Simulation summary

crystal & space group & case & theory & result \\
\hline
orthorhombic W2MoO9 & Cmmm & - & PET-OMAD-S (machine-learned potential) & shear modulus (VRH average) 108.1 GPa; Young's modulus (Voigt–Reuss–Hill average) 268.3 GPa \\
wurtzite SiGe & P63mc & - & DFT (LDA) & shear modulus (VRH average) 61.90 GPa; Young's modulus (Voigt–Reuss–Hill average) 149.8 GPa; relative energy E_rel (reference: Imm2 structure) 22.38 meV/atom; polycrystalline Poisson's ratio ν (Hill average) 0.210; empirical Vickers hardness estimate 9.348 GPa \\
tetragonal Ti5CN4 & I4/m & under biaxial strain of -0.8% in the (001) plane & DFT-r2SCAN & calculated E_gap 0.00 eV \\
rhombohedral InGaSeTe & R3m & under biaxial strain of -1% in the (0001) plane & PBE+D3(BJ) & energy relative to the unstrained structure 1.419 meV/atom; mean in-plane stress σ∥ (positive = tensile) -0.733 GPa \\